monoclinic (P21/c) ZrO2 with La on 12.5% of the cation sites and compensating vacancies on 3.12% of the O sites, stress-free, one quasi-random Zr28La4O62 cell / r2SCAN meta-GGA / mean static dielectric constant at fixed strain: 21.5 / lowest principal static dielectric constant at constant strain: 18.5 / ε2^S (static, ε1^S ≤ ε2^S ≤ ε3^S, principal values): 22.1 / highest principal static relative permittivity at constant strain: 24.0
rock-salt MgO with 1 Be for Mg in 16 formula units, (111) film at -1% biaxial strain, space group Cm, pseudocubic axes a ≤ b ≤ c, single domain at 0 K and fixed strain / r2SCAN+rVV10 with PBEsol's Born charges and ε∞ (remark: this method missed its lab check; r2SCAN+rVV10 misses the rise in permittivity seen in real (Be,Mg)O films) / directionally averaged static relative permittivity εr: 9.57 / out-of-plane static dielectric constant: 10.1 / static κ along the a axis: 9.48 / zero-frequency dielectric constant for E ∥ b: 9.48 / total (ionic + electronic) dielectric constant in the c direction: 9.75
monoclinic polymorph of ZrO2 (space group P21/c), in-plane lattice fixed to the polar phase's (101) plane at +2% biaxial strain, most stable orientation of this phase / r2SCAN meta-GGA (remark: not checked against measurements) / mean static dielectric constant at fixed strain: 20.6 / static permittivity normal to the film (at fixed strain, with its long axis at about 45° to the film's normal, its twofold axis in the film's plane and the normal within its obtuse angle): 22.4 / average ion-clamped dielectric constant ε∞: 5.00 / lowest principal static dielectric constant at constant strain: 18.1 / ε2^S (static, ε1^S ≤ ε2^S ≤ ε3^S, principal values): 20.6 / highest principal static relative permittivity at constant strain: 23.2
Ruddlesden-Popper Sr2TiO4 in which La occupies 2 of the Sr sites and Sc occupies 2 of the Ti sites in each 4-formula-unit cell, lowest arrangement found, stress-free, space group Pc, the ideal Ruddlesden-Popper cell's axes a ≤ b, single domain at 0 K and fixed strain / DFT (PBEsol) (remark: the same calculation in r2SCAN+rVV10 missed its lab check) / directionally averaged static relative permittivity εr: 26.8 / static κ along the a axis: 30.0 / zero-frequency dielectric constant for E ∥ b: 30.0 / total (ionic + electronic) dielectric constant in the c direction: 20.3
Pca21-phase ZrO2 with aluminum on 6.25% of its cation sites, 1.56% of its O sites vacant to compensate and a further 3.12% vacant without compensation, relaxed lattice parameters and positions (zero stress), one Zr30Al2O61 SQS, no configurational averaging / DFT (PBEsol) (remark: not checked against measurements) / mean static dielectric constant at fixed strain: 27.2 / average ion-clamped dielectric constant ε∞: 6.06 / κ along the long axis a (static, fixed strain): 22.6 / clamped static relative permittivity along b: 28.8 / static dielectric constant along the polar c axis at fixed strain: 30.2
polar orthorhombic (Pca21) Hf0.5Zr0.5O2, (001) film at +1% biaxial strain, one quasi-random Hf16Zr16O64 cell / DFT-LDA (remark: not checked against measurements) / mean static dielectric constant at fixed strain: 23.7 / out-of-plane static dielectric constant at fixed strain: 23.7 / average ion-clamped dielectric constant ε∞: 5.33 / κ along the long axis a (static, fixed strain): 20.9 / clamped static relative permittivity along b: 26.6 / static dielectric constant along the polar c axis at fixed strain: 23.7
tetragonal (P42/nmc) HfO2 with Ti on 6.25% of the cation sites, clamped to the polar phase's (111) plane at -2% biaxial strain, in its own lowest orientation, one quasi-random Hf30Ti2O64 cell / DFT (PBEsol) (remark: the same calculation in r2SCAN+rVV10 missed its lab check; the tetragonal cell is distorted, and is tetragonal only on average) / mean static dielectric constant at fixed strain: 24.4 / out-of-plane static dielectric constant (constant strain, fourfold axis ~55° from the surface normal): 18.2 / lowest principal static dielectric constant at constant strain: 16.7 / ε2^S (static, ε1^S ≤ ε2^S ≤ ε3^S, principal values): 21.2 / highest principal static relative permittivity at constant strain: 35.5
monoclinic polymorph of Hf0.25Zr0.75O2 (space group P21/c), relaxed lattice parameters and positions (zero stress), one Zr24Hf8O64 SQS, no configurational averaging / HSE06 hybrid DFT / mean static dielectric constant at fixed strain: 18.7 / lowest principal static dielectric constant at constant strain: 15.7 / ε2^S (static, ε1^S ≤ ε2^S ≤ ε3^S, principal values): 19.2 / highest principal static relative permittivity at constant strain: 21.0
Hf0.5Zr0.5O2:Y (6.25 cat%) in the monoclinic P21/c phase with compensating V_O on 1.56% of sites, εxx = εyy = +3% referred to the polar phase's (001) plane, this phase's own lowest-energy orientation, one SQS realization, Hf15Zr15Y2O63 / r2SCAN+rVV10 (remark: not checked against measurements) / mean static dielectric constant at fixed strain: 18.6 / static permittivity normal to the film at fixed strain, with its long axis in the film's plane and its twofold axis in the film's plane: 20.2 / average ion-clamped dielectric constant ε∞: 4.62 / lowest principal static dielectric constant at constant strain: 16.2 / ε2^S (static, ε1^S ≤ ε2^S ≤ ε3^S, principal values): 19.3 / highest principal static relative permittivity at constant strain: 20.2
tetragonal Y:ZrO2 (space group P42/nmc) with 12.5% Y on the cation sublattice, 3.12% compensating vacancies on the O sublattice and sequential dopant filling of adjacent cation layers perpendicular to the polar phase's c axis, Zr28Y4O62 supercell, cell shape and volume relaxed to zero stress / r2SCAN+rVV10 (remark: this method missed its lab check; the tetragonal cell is distorted, and is tetragonal only on average; the cell is held, and may deform if free; the atoms moved further after the cell was relaxed, which leaves some stress) / mean static dielectric constant at fixed strain: 32.8 / lowest principal static dielectric constant at constant strain: 30.4 / ε2^S (static, ε1^S ≤ ε2^S ≤ ε3^S, principal values): 33.8 / highest principal static relative permittivity at constant strain: 34.2
tetragonal (P42/nmc) HfO2 with Ca on 6.25% of the cation sites and Mo on 6.25% of the cation sites, stress-free, one quasi-random Hf28Ca2Mo2O64 cell / HSE06 hybrid DFT (remark: the same calculation in r2SCAN+rVV10 missed its lab check; the tetragonal cell is distorted, and is tetragonal only on average; the cell is held, and may deform if free) / mean static dielectric constant at fixed strain: 29.4 / lowest principal static dielectric constant at constant strain: 22.8 / ε2^S (static, ε1^S ≤ ε2^S ≤ ε3^S, principal values): 29.6 / highest principal static relative permittivity at constant strain: 35.9
Zr-alloyed SrTiO3 perovskite with 5 Zr on the Ti sublattice per 8 formula units, 1 SQS cell, unstressed, sp. gr. P1, apc ≤ bpc ≤ cpc, monodomain, 0 K, const. strain / r2SCAN+rVV10 with PBEsol's Born charges and ε∞ (remark: this method missed its lab check; the cell is polar, so this may be a frozen ferroelectric's response; omits the quantum motion that keeps real SrTiO3 non-polar) / directionally averaged static relative permittivity εr: 55.5 / static κ along the a axis: 48.2 / zero-frequency dielectric constant for E ∥ b: 52.4 / total (ionic + electronic) dielectric constant in the c direction: 65.9
TiO2 in the rutile structure, (110) film strained 50% of the way to the lattice of IrO2, space group Cmm2, the ideal rutile cell's axes a ≤ b, single domain at 0 K and fixed strain / r2SCAN+rVV10 with PBEsol's Born charges and ε∞ (remark: this method missed its lab check; the cell is polar, so this may be a frozen ferroelectric's response; undoped rutile TiO2 comes out much too soft) / directionally averaged static relative permittivity εr: 177 / out-of-plane static dielectric constant: 197 / static κ along the a axis: 182 / zero-frequency dielectric constant for E ∥ b: 182 / total (ionic + electronic) dielectric constant in the c direction: 168
polar orthorhombic (Pca21) ZrO2 with Sn on 12.5% of the cation sites, stress-free, one quasi-random Zr28Sn4O64 cell / HSE06 hybrid DFT / mean static dielectric constant at fixed strain: 24.9 / κ along the long axis a (static, fixed strain): 19.2 / clamped static relative permittivity along b: 26.2 / static dielectric constant along the polar c axis at fixed strain: 29.2
monoclinic (P21/c) Hf0.5Zr0.5O2 with La on 3.12% and Y on 3.12% of cation sites and compensating vacancies on 1.56% of O sites, relaxed lattice parameters and positions (zero stress), one Hf15Zr15LaYO63 SQS, no configurational averaging / DFT-LDA / mean static dielectric constant at fixed strain: 18.7 / lowest principal static dielectric constant at constant strain: 15.7 / ε2^S (static, ε1^S ≤ ε2^S ≤ ε3^S, principal values): 19.6 / highest principal static relative permittivity at constant strain: 20.9
perovskite BaTiO3 with 1 Ca for Ba in 8 formula units, stress-free, space group Cm, pseudocubic axes a ≤ b ≤ c, single domain at 0 K and fixed strain / DFT (PBEsol) (remark: the same calculation in r2SCAN+rVV10 missed its lab check; functionals disagree over twofold along one direction; functionals give different space groups; the cell is polar, so this may be a frozen ferroelectric's response) / directionally averaged static relative permittivity εr: 93.7 / static κ along the a axis: 119 / zero-frequency dielectric constant for E ∥ b: 119 / total (ionic + electronic) dielectric constant in the c direction: 43.1